Simulation summary

crystal & space group & case & functional & remark & formation energy E$_{f}$ [eV] \\
\hline
monoclinic Si$_{2}$CGe & Pm, No. 6 & V$_\text{Si}^{0}$ (site 3 of 8), 32 atoms per supercell, pure elements as reference & MACE-MPA-0 (machine-learned potential) & doubtful: it relaxed to a cell whose proportions differ from the given one's by over 8% & 0.68 \\
tetragonal Cs$_{3}$CdBr$_{5}$ & I4/mcm, No. 140 & V$_\text{Cs}^{0}$ (11-fold site), 36 atoms per supercell, pure elements as reference & HSE & doubtful: it includes the strain energy of another functional's geometry & 5.07 \\
tetragonal Pd$_{3}$Sn & I4/mmm, No. 139 & V$_\text{Sn}^{0}$, 32-atom simulation cell, Pd-rich chemical potentials & OFR2 & doubtful: it includes the strain energy of another functional's geometry & 1.29 \\
monoclinic Ge$_{5}$Si$_{2}$C & Cm, No. 8 & Si$_\text{C}^{0}$, 32 atoms per supercell, pure elements as reference & MACE-MPA-0 (machine-learned potential) & - & -1.54 \\